## a-InGaZnO4 (cooling rate 270 K/ps), In atom (bonded to 6 O; 2.74 Å from the defect) at interstitial H (charge -1; as a hydroxyl; nearest metals Zn at 2.3 Å, In at 2.5 Å, In at 2.6 Å, In at 2.7 Å and In at 2.9 Å)
r2SCAN results
remark: not checked against measurements; a learned potential made the glass; metals trap two of the electrons, and in HSE06 such forms are almost never as stable as charge +1; without the cell's charged background, about 0.2 eV higher per unit of positive charge; with the core hole its sign may differ
initial-state In 1s core-level binding energy shift relative to the In average in the defect-free film: 0.25 eV
initial-state In 1s core-level binding energy shift relative to the same atom in the defect-free structure: 0.10 eV